With r²SCAN, we obtain for Zn substituting for Rh in RhPd2Cu5 (Fmmm) (1 in 4) a substitution energy of -1.01 eV. With HSE06, we obtain for Ba incorporated on the K sublattice in KCu4S3 (potassium copper sulfide) (P4/mmm) (1 of 4 replaced) (remark: doubtful: it includes the strain energy of another functional's geometry) a substitution energy of -2.58 eV. Calculations on Pb incorporated on the Zn sublattice (6-fold site) in Zn2Mo3O8 (zinc molybdenum oxide) (P6_3mc) (1 of 4 replaced) with LDA (remark: doubtful: it includes the strain energy of another functional's geometry) yield a substitution energy of 0.69 eV. With PBEsol, we obtain for Al incorporated on the Si sublattice in Ru2La2GeSi (P4mm) (1 of 4 replaced) a substitution energy of 1.13 eV. With MACE-MPA-0 (machine-learned potential), we obtain for Lu incorporated on the Hf sublattice (8-fold site) in Hf3GeO8 (I-42m) (1 of 12 replaced) a substitution energy of 1.32 eV. With HSE06+D3(BJ), we obtain for Ga incorporated on the In sublattice in Bi2Te3-type In2Te3 (1 of 14 replaced) a substitution energy of 0.30 eV. Calculations on As substituting for P in SrFe2P4 (I4/mmm) (1 in 16) with r2SCAN+rVV10 yield a substitution energy of 0.71 eV. With r²SCAN, we obtain for W substituting for Zr in Zr2Si (I4/mcm) (1 in 16) a substitution energy of 1.17 eV. Calculations on Pb incorporated on the Si sublattice in BaAu3Si (barium gold silicide) (P2_1/m) (1 of 6 replaced) with HSE06 yield a substitution energy of 0.77 eV. Calculations on As incorporated on the Sn sublattice in SnGe5 (tin germanide) (Cm) (1 of 6 replaced) with PBEsol (remark: doubtful) yield a substitution energy of 0.38 eV. Calculations on Cu incorporated on the Ag sublattice (site 3 of 3) in ZrAg5 intermetallic (P4/mmm) (1 of 20 replaced) with HSE06 yield a substitution energy of 0.16 eV. Calculations on Ga incorporated on the Si sublattice (site 4 of 4) in Si7C2Ge5 (C2) (1 of 21 replaced) with r²SCAN yield a substitution energy of 0.38 eV. Calculations on Ni incorporated on the Mo sublattice (site 1 of 2) in beta′-MoO3 (P2_1/c) (1 of 8 replaced) with PBEsol yield a substitution energy of 9.74 eV. Calculations on Si incorporated on the P sublattice (site 2 of 2) in Al7P2As3Sb2 (R3m) (1 of 8 replaced) with r²SCAN yield a substitution energy of 1.96 eV. With HSE06, we obtain for I incorporated on the Te sublattice in rocksalt SnTe (Fm-3m) (1 of 16 replaced) (remark: doubtful) a substitution energy of 0.61 eV. With PET-MAD-S 1.6 (machine-learned potential), we obtain for Cd incorporated on the Sc sublattice in ScCuZrSe4 (scandium copper zirconium selenide) (Imma) (1 of 4 replaced) a substitution energy of 3.80 eV. With r²SCAN, we obtain for P incorporated on the Se sublattice in zincblende HgSe (1 of 27 replaced) a substitution energy of 1.29 eV. With r2SCAN+rVV10, we obtain for Ir incorporated on the Bi sublattice in Bi2Si3O9 (P6_3/m) (1 of 4 replaced) (remark: doubtful: it includes the strain energy of another functional's geometry) a substitution energy of 4.60 eV. With SevenNet-0 (machine-learned potential), we obtain for Ge incorporated on the Rh sublattice in VRh intermetallic (P4/mmm) (1 of 16 replaced) a substitution energy of -0.13 eV. With r²SCAN, we obtain for Cr incorporated on the Fe sublattice in ZrFe3B2 (zirconium iron boride) (P6/mmm) (1 of 18 replaced) a substitution energy of 0.12 eV. Calculations on Ti incorporated on the Ta sublattice in TaIr2 intermetallic (Pnma) (1 of 8 replaced) with r²SCAN yield a substitution energy of -0.46 eV. With PBEsol, we obtain for Zn incorporated on the S sublattice (site 2 of 3) in V5S8 (vanadium sulfide) (C2/m) (1 of 16 replaced) a substitution energy of 1.91 eV. Calculations on Co substituting for Al in NiAs-type AlP (P63/mmc) (1 in 18) with HSE06 (remark: doubtful: it includes the strain energy of another functional's geometry) yield a substitution energy of 0.82 eV. With PBEsol, we obtain for Se incorporated on the Te sublattice in La5Co2Te (lanthanum cobalt telluride) (Fmmm) (1 of 4 replaced) a substitution energy of -0.45 eV.